When hexagonal Pt2Si is calculated with DFT-r2SCAN, the N(EF) is 0.182 per eV per atom.